Simulation summary

Calculations on GaBiSe2 in R-3m, #166 with r2SCAN yield a formation enthalpy of -0.34 eV per atom. Calculations on V3Cr4 in R-3, #148 (+0.5% uniaxial deformation along [0001]) with r2SCAN yield a lattice parameter a of 10.76 Å, a c-axis lattice parameter of 5.020 Å, a ρ_calc of 7.138 g/cm³, a nearest-neighbor distance averaged over all atoms of 2.477 Å, a minimum distance from Cr to its nearest neighbors of 2.471 Å and a longest Cr–neighbour distance in the first coordination sphere of 2.519 Å. Calculations on Sc2CrCo3 in R-3m, #166 with HSE06 yield a density of states within about 0.2 eV of the Fermi energy of 0.458 states/eV per atom. Calculations on GeSeS in P-4m2, #115 with rev-vdW-DF2 (remark: doubtful: the cell is unstable against strain in DFT) yield a VRH shear modulus G of 14.39 GPa, an isotropic Young's modulus in the Voigt–Reuss–Hill (VRH) scheme of 37.48 GPa, an elastic constant C11 of 111.5 GPa, an elastic constant C12 of 10.90 GPa, an elastic constant C13 of 16.02 GPa and an elastic constant C33 of 28.30 GPa.